| Crystal | Symmetry | Functional | Result |
|---|---|---|---|
| MnVF5 | C2/c | r2SCAN meta-GGA | largest atom-resolved magnetic moment 4.15 μB; magnetization 0.00 T; E(lowest non-FM order) − E(FM) -1 meV per magnetic atom |
| GdRhBi | Pnma | DFT (PBE) | largest atom-resolved magnetic moment 6.93 μB; magnetization 0.00 T; absolute value of the spin polarization at E$_F$ 0.0 %; E(lowest non-FM order) − E(FM) -5 meV per magnetic atom |